Simulation summary

Task: estimate the GGA-PBEsol result for VMoSb4 in Cm.
Answer: lowest ω_opt(Γ) (< 0 if imaginary) 92.52 cm-1

Task: estimate the r2SCAN meta-GGA result for rhombohedral Ca2NCl (calcium nitride chloride) in R-3m, #166.
Answer: lowest ω_opt(Γ) (< 0 if imaginary) 132.7 cm-1, average κ_L at 300 K 7.402 W m⁻¹ K⁻¹, κ_lat ⊥ c at 300 K 9.076 W m⁻¹ K⁻¹, c-axis κ_lat at 300 K 4.053 W m⁻¹ K⁻¹ and orientation-averaged phonon thermal conductivity at 300 K for isotopically pure material 7.714 W m⁻¹ K⁻¹

Task: estimate the HSE06 hybrid DFT result for rhombohedral NiPtF6 in R-3, #148 ((10-10)-plane biaxial strain: +1.5%, cell clamped out of plane).
Answer: lowest ω_opt(Γ) (< 0 if imaginary) 122.3 cm-1

Q: What does PET-OMat-S (machine-learned potential) give for tetragonal BaAuZn2Si in I4mm, #107?
A: The lowest ω_opt(Γ) (< 0 if imaginary) is 80.40 cm-1.

Q: What does GGA-PBEsol give for tetragonal Mg3ZrAg4 in P4/mmm, #123?
A: The lowest ω_opt(Γ) (< 0 if imaginary) is 48.41 cm-1, the e-ph resistivity at 300 K (I ∥ ab) is 29.50 uOhm cm, the 300 K lattice-scattering resistivity along c is 20.26 uOhm cm, the λ_ep is 0.423 and the mean free path of electrons at 300 K is 5.958 nm.

Task: estimate the PET-OMat-S (machine-learned potential) result for hexagonal Zr6CuP2 in P-62m, #189.
Answer: lowest ω_opt(Γ) (< 0 if imaginary) 107.1 cm-1

Task: estimate the PET-OMat-S+D3(BJ) (machine-learned potential) result for AlSBr in C2/m.
Answer: lowest ω_opt(Γ) (< 0 if imaginary) 43.33 cm-1

Task: estimate the GGA-PBEsol result for monoclinic Ca2MgS3 in Cc, #9 (lattice fixed to that of Ca2MgSe3).
Answer: lowest ω_opt(Γ) (< 0 if imaginary) 68.08 cm-1, average ε_∞ 3.790 and long-wavelength refractive index n_∞ averaged over polarisation directions 1.947

Q: What does HSE06+D3(BJ) give for trigonal ZrSnPtS6 in P3m1, #156 ([11-20]–[1-100] shear strain: +2.25%)?
A: The lowest ω_opt(Γ) (< 0 if imaginary) is 30.68 cm-1.

Q: What does GAM give for cubic TlPN2 in Fd-3m, #227 (lattice fixed to that of CsPN2)?
A: The lowest ω_opt(Γ) (< 0 if imaginary) is -71.65 cm-1.

Q: What does GGA-PBEsol give for rhombohedral KLaO2 in R3m, #160?
A: The lowest ω_opt(Γ) (< 0 if imaginary) is 67.26 cm-1, the average ε_∞ is 3.737, the long-wavelength refractive index n_∞ averaged over polarisation directions is 1.933 and the n_e − n_o is -0.198.

Q: What does GGA-PBEsol give for rhombohedral In7P4As2Sb in R3m, #160?
A: The lowest ω_opt(Γ) (< 0 if imaginary) is 23.87 cm-1, the average κ_L at 300 K is 9.634 W m⁻¹ K⁻¹, the κ_lat ⊥ c at 300 K is 10.85 W m⁻¹ K⁻¹, the c-axis κ_lat at 300 K is 7.193 W m⁻¹ K⁻¹ and the orientation-averaged phonon thermal conductivity at 300 K for isotopically pure material is 9.661 W m⁻¹ K⁻¹.

Q: What does GGA-PBEsol give for chalcostibite copper antimony disulphide (+1.2% [100] uniaxial strain)?
A: The lowest ω_opt(Γ) (< 0 if imaginary) is 31.81 cm-1.

Q: What does PET-OMat-S (machine-learned potential) give for orthorhombic LaScC in Pmmn, #59?
A: The lowest ω_opt(Γ) (< 0 if imaginary) is 54.88 cm-1.

Q: What does HSE12 give for hexagonal YHfB4 in P6/mmm, #191?
A: The lowest ω_opt(Γ) (< 0 if imaginary) is 176.2 cm-1.

Q: What does r2SCAN meta-GGA give for trigonal InGa5P5Sb in P3m1, #156 (lattice fixed to that of InGa5As5Sb)?
A: The lowest ω_opt(Γ) (< 0 if imaginary) is 39.06 cm-1.

Task: estimate the GGA-PBEsol result for orthorhombic Bi2Se2Te in Immm, #71.
Answer: lowest ω_opt(Γ) (< 0 if imaginary) -27.21 cm-1

Task: estimate the r2SCAN+rVV10 result for rhombohedral Ge2Sc2S2Te3 in R3m, #160.
Answer: lowest ω_opt(Γ) (< 0 if imaginary) 41.17 cm-1

Q: What does r2SCAN meta-GGA give for SnGeO4 in Cmmm?
A: The lowest ω_opt(Γ) (< 0 if imaginary) is 132.5 cm-1.

Task: estimate the GGA-PBEsol result for Al6SbAs5 in Cm.
Answer: lowest ω_opt(Γ) (< 0 if imaginary) 48.29 cm-1

Task: estimate the PET-OMat-S (machine-learned potential) result for trigonal Ru7Al2 in P-3m1, #164 (lattice fixed to that of Fe7Al2).
Answer: lowest ω_opt(Γ) (< 0 if imaginary) 117.3 cm-1

Q: What does PET-OMat-S (machine-learned potential) give for rhombohedral ordered GaP0.6Sb0.4 in R3m, #160 (biaxially strained by +1% in the (11-20) plane)?
A: The lowest ω_opt(Γ) (< 0 if imaginary) is 35.68 cm-1.

Task: estimate the r2SCAN meta-GGA result for ScAgHfS4 in Imma.
Answer: lowest ω_opt(Γ) (< 0 if imaginary) 55.49 cm-1, average κ_L at 300 K 2.669 W m⁻¹ K⁻¹ and orientation-averaged phonon thermal conductivity at 300 K for isotopically pure material 2.677 W m⁻¹ K⁻¹

Task: estimate the r2SCAN meta-GGA result for tetragonal B2NP in P-4m2, #115 (biaxially strained by +2% in the (001) plane).
Answer: lowest ω_opt(Γ) (< 0 if imaginary) 417.4 cm-1, average κ_L at 300 K 45.26 W m⁻¹ K⁻¹, κ_lat ⊥ c at 300 K 44.86 W m⁻¹ K⁻¹, c-axis κ_lat at 300 K 46.05 W m⁻¹ K⁻¹ and orientation-averaged phonon thermal conductivity at 300 K for isotopically pure material 46.99 W m⁻¹ K⁻¹

Q: What does MACE-MPA-0 (machine-learned potential) give for trigonal Hf2Ti2O in P-3m1, #164?
A: The lowest ω_opt(Γ) (< 0 if imaginary) is 60.33 cm-1.

Q: What does r2SCAN meta-GGA give for ZrRu2Sn in Fm-3m?
A: The lowest ω_opt(Γ) (< 0 if imaginary) is 185.9 cm-1.

Q: What does r2SCAN meta-GGA give for cubic CaAlNi4 in F-43m, #216?
A: The lowest ω_opt(Γ) (< 0 if imaginary) is 126.0 cm-1.

Q: What does rVV10 give for In3GaSe3S in R3m (at 3 GPa)?
A: The lowest ω_opt(Γ) (< 0 if imaginary) is 27.36 cm-1.

Q: What does GGA-PBEsol give for tetragonal AlSb (aluminium antimonide) in P4_2/mnm, #136 (-1% [110] uniaxial strain)?
A: The lowest ω_opt(Γ) (< 0 if imaginary) is 11.42 cm-1, the average κ_L at 300 K is 11.45 W m⁻¹ K⁻¹, the κ_lat ⊥ c at 300 K is 9.994 W m⁻¹ K⁻¹, the c-axis κ_lat at 300 K is 14.35 W m⁻¹ K⁻¹ and the orientation-averaged phonon thermal conductivity at 300 K for isotopically pure material is 11.57 W m⁻¹ K⁻¹.
Experiment gives AlSb (F-43m) a thermal conductivity of 60 W/(m K) (298 K, undoped). Experiment gives unstrained AlSb (F-43m) a thermal conductivity of 0.56 W/(cm K) and a thermal conductivity of 0.6 W/(cm K), or 60 W/(m K) (298 K, lattice part).

Q: What does PET-MAD-S 1.6 (machine-learned potential) give for tetragonal LaMg6Al2 in P4/mmm, #123?
A: The lowest ω_opt(Γ) (< 0 if imaginary) is 99.53 cm-1.

Task: estimate the r2SCAN meta-GGA result for tetragonal FeNi3Al4 in P4/mmm, #123 (biaxially strained by -1.2% in the (100) plane).
Answer: lowest ω_opt(Γ) (< 0 if imaginary) 129.7 cm-1

Task: estimate the GGA-PBEsol result for rhombohedral ordered Mg0.8Zn0.2O in R-3m, #166.
Answer: lowest ω_opt(Γ) (< 0 if imaginary) 112.8 cm-1, average ε_∞ 3.490, average κ_L at 300 K 13.40 W m⁻¹ K⁻¹, κ_lat ⊥ c at 300 K 16.41 W m⁻¹ K⁻¹, c-axis κ_lat at 300 K 7.360 W m⁻¹ K⁻¹ and orientation-averaged phonon thermal conductivity at 300 K for isotopically pure material 14.06 W m⁻¹ K⁻¹